## initially bare TiN(100), then modified (N replaced by 3 Cl: 2.8 per nm²), recoil ejection of Cl from the surface, kick along the outward normal to the Cl atom, which has 3 Cl-Ti bonds to the surface and lies 1.02 Å below the highest atom, 0.71 nm² cell at 0 K, one trajectory after a recoil of 5.088 eV
r2SCAN molecular dynamics results
remark: the fragment may still share charge with the slab where its flight was stopped
increase in potential energy at t = 9.98 fs: 0.54 eV
increase in potential energy at t = 21.4 fs: 1.52 eV
increase in potential energy at t = 34.53 fs: 2.42 eV
increase in potential energy at t = 47.16 fs: 3.02 eV
increase in potential energy at t = 63.93 fs: 3.53 eV
increase in potential energy at t = 83.58 fs: 3.81 eV

## hydroxylated (010) surface of β-Ga2O3 with OH densities of 5.8 nm⁻² (terminal) and 5.8 nm⁻² (bridging), Si atom (in Cl5Si2; bonded to 2 Cl and Si, and to 2 O of the surface) of the adsorbed product of the step O-H* + Si2Cl6 → O-Si(SiCl3)Cl2* + HCl (SiCl3 = trichlorosilyl), θ = 0.73 nm⁻²
PBEsol ΔSCF on r2SCAN+rVV10 geometries results
remark: its lab check passed, but had no case like this; the product may have lower forms
EB(Si 2p3/2) (adsorbate-free surface E_vac = 0, calibrated to one experimental line): 107.16 eV

## non-crystalline In–Ga–Zn oxide with [In]:[Ga]:[Zn] = 2:1:3, O atom (bonded to 1 In, 1 Ga and 2 Zn; 3.43 Å from the defect) at an O vacancy (charge 0; the missing O was bonded to 2 In and 1 Zn; nearest metals In at 1.7 Å, In at 2.2 Å, Zn at 2.4 Å, In at 3.0 Å and In at 3.1 Å)
HSE06 on r2SCAN geometries results
remark: such values missed their lab check; a learned potential made the glass
¹⁷O quadrupolar coupling constant C_Q: 1.84 MHz

## monoclinic HfO2 [P21/c], Ba on Hf's site next to interstitial H, charge 0, spin 1/2, about C1 symmetry, nucleus: H with 1 O at 0.97 Å, 1 Hf at 2.37 Å and 1 Ba at 2.95 Å, part of the defect, 5.6 Å from the atom with the most spin
DFT-HSE06 results
remark: this charge is never the stable one
isotropic ¹H HFCC a_iso: 0.01 MHz
axial component b of the ¹H hyperfine tensor (with A∥ = a + 2b): 0.72 MHz
Voronoi spin population of the atom: 0.000 electrons

## the reaction Co(tmeda)(C2H4)* → Co(C2H4)* + tmeda* on Co(0001), tmeda: tetramethylethylenediamine
r2SCAN+rVV10//rev-vdW-DF2 results
remark: this method puts whole depositions too far uphill; its magnetic state may differ from rev-vdW-DF2's
reaction energy for separately adsorbed reactants and products: 0.18 eV

## m-ZrO2, F-N pair (F_O–N_O), charge +1, spin 1/2, on the O site with 3 Zr at a mean 2.09 Å and the O site with 3 Zr at a mean 2.09 Å, about C1 symmetry, nucleus: O with 3 Zr at 2.04 to 2.18 Å, 2.73 Å from the atom with the most spin
DFT-HSE06 results
remark: this charge is never the stable one
isotropic ¹⁷O hyperfine constant A_iso: -14.3 MHz
anisotropic ¹⁷O hyperfine coupling constant b (A∥ = a + 2b): -6.31 MHz
Voronoi spin population of the atom: 0.037 electrons
s-orbital spin population in the atom's PAW sphere: 0.002 electrons
p-orbital spin population in the atom's PAW sphere: 0.031 electrons

## exchange reaction ScHBr2(g) + BH3(g) → ScH2Br(g) + BH2Br(g)
collision-limit rate theory on r2SCAN-D4//ωB97X-D3(BJ) results
remark: not checked against measurements; no saddle was found, and the real rate may be far lower; the pair may be trapped as a complex
upper-bound log₁₀[k∞(100 °C)/(cm³ molec⁻¹ s⁻¹)]: -28.7
upper-bound log₁₀[k∞(200 °C)/(cm³ molec⁻¹ s⁻¹)]: -24.4
upper-bound log₁₀[k∞(300 °C)/(cm³ molec⁻¹ s⁻¹)]: -21.6
upper-bound log₁₀[k∞(400 °C)/(cm³ molec⁻¹ s⁻¹)]: -19.6

## aqueous-phase HCl attack cleaving the Mo–N linkage of the MoO2(OH)-NHMoO2OH cluster representing an oxidized molybdenum nitride surface, extra explicit H2O: 3, etchant: 1 mol/L, preassociated, pathway: metal binds incoming ligand first
r2SCAN-D4/SMD//B3LYP-D4 results
remark: this method missed its lab check; includes the metal's uptake of water; the metal may hold too few waters; forms with a further bridge, which can be much lower, were left out
ΔG(separated reactants → reactant complex) at 25 °C: -23.6 kJ mol⁻¹
Gibbs free energy change at 25 °C from the separated reactants to transition state 1 (Mo-Cl bond-forming step): -2.0 kJ mol⁻¹
Gibbs free energy change from the separated reactants to the bond-intact intermediate bearing a new non-water ligand on the metal center at 25 °C: -20.1 kJ mol⁻¹
G(TS2) − G(separated reactants) for Mo–N bond breaking with H transfer at 25 °C: -16.2 kJ mol⁻¹
ΔG(separated reactants → product complex) at 25 °C: -94.2 kJ mol⁻¹

## elementary step Mo(NH3)P(PF3)3* → Mo(NH3)P(PF3)2* + PF3* on the Mo/N termination of β-Mo2N(001)
optB88-vdW//rev-vdW-DF2 results
remark: the same calculation in rev-vdW-DF2 missed its lab check
activation energy (Ea) relative to the adsorbed reactant state: 0.91 eV

## 4H polytype of SiC (P6₃mc) in which manganese occupies 1.56% of the silicon sites (7.6×10²⁰ dopants per cm³), neutral dopant in a periodic supercell, quasi-cubic site with 4 C neighbors, undoped r2SCAN lattice parameters, 3m site symmetry, without SOC
TASK on r2SCAN geometries results
remark: not checked against measurements; another form is close in energy, and other methods may prefer it
host-core-aligned shift of the valence band maximum (VBM) with doping: -0.067 eV
unfolded weight at the valence band edge Ev: 86 %
projection of the VBM state onto Mn: 1.3 %
VBM exchange splitting ΔEex (minority − majority): 0.033 eV
ΔE_CBM (doped minus undoped, host cores aligned): -0.003 eV
spectral weight PKm(k) of the conduction band edge state: 79 %

## non-crystalline In–Ga–Zn oxide with [In]:[Ga]:[Zn] = 2:3:1, Ga atom (bonded to 4 O; 3.93 Å from the defect) at an O vacancy holding one H (charge -1; as H on metal; the missing O was bonded to 2 In and 2 Ga; nearest metals In at 1.6 Å, In at 2.1 Å, Ga at 2.2 Å, Ga at 2.3 Å and Zn at 3.4 Å)
DFT-r2SCAN results
remark: not checked against measurements; a learned potential made the glass; metals trap two of the electrons, and in HSE06 such forms are almost never as stable as charge +1; without the cell's charged background, about 0.2 eV higher per unit of positive charge; with the core hole its sign may differ
initial-state contribution to the Ga 1s binding energy shift from the average over Ga atoms in the defect-free film: -0.03 eV
Ga 1s binding energy shift in the initial-state approximation, relative to the same atom without the defect: -0.08 eV

## hydrogen interstitial (H_i) in a-In-Sn-Zn-O with In:Sn:Zn = 3:1:2, 145-atom supercell, sample 6, EF at the CBM, referenced to ½H2
DD-PBE0 results
remark: a learned potential made the glass; not checked against measurements; includes a lasting rearrangement of the glass
formation energy at the energetically preferred site for a hydroxyl beside a pair of trapped electrons, net charge -1: 0.22 eV

## exchange reaction MoO2I2(g) + BCl3(g) → MoO2ClI(g) + BCl2I(g)
CCSD(T)//ωB97X-D3(BJ) results
remark: not checked against measurements
enthalpy change of the reaction at 298 K: 31.3 kJ mol⁻¹

## ferroelectric LiNbO3, Ba-on-Li substitution (Ba_Li), Δμi = 0 for all elements, relative to the elemental phases
rev-vdW-DF2 with HSE06 band edges results
remark: not converged with the cell's size; not checked against measurements
midgap formation energy: -0.33 eV
ground-state defect charge for EF − EV = Eg/2: 1 e

## Os2Al3 [I4/mmm], free-standing 3.09 nm thick (101) film, 51 atomic layers, both faces Al-terminated and cut 0.59 Å above the next Al layer, 300 K, current along [1-1-1]
DFT-r2SCAN results
remark: not checked against measurements; magnetic here, unlike the bulk, perhaps spuriously; functionals differ widely on its moments
ballistic Landauer conductance per unit width at μ − EF = -0.2 eV: 10.1 G₀/nm
ballistic Landauer conductance per unit width at μ − EF = -0.1 eV: 8.09 G₀/nm
ballistic Landauer conductance per unit width at μ − EF = +0.1 eV: 7.84 G₀/nm
ballistic Landauer conductance per unit width at μ − EF = +0.2 eV: 7.32 G₀/nm

## amorphous In-Ga-Zn oxide (In:Ga:Zn = 5:1:6), Zn atom (bonded to 4 O; 3.73 Å from the defect) at an O vacancy (charge 0; the missing O was bonded to 2 In and 2 Zn; nearest metals In at 1.8 Å, In at 1.9 Å, Zn at 2.0 Å, Zn at 2.6 Å and Ga at 3.7 Å)
LAK on r2SCAN geometries results
remark: such values missed their lab check; a learned potential made the glass
⁶⁷Zn C_Q: 18.5 MHz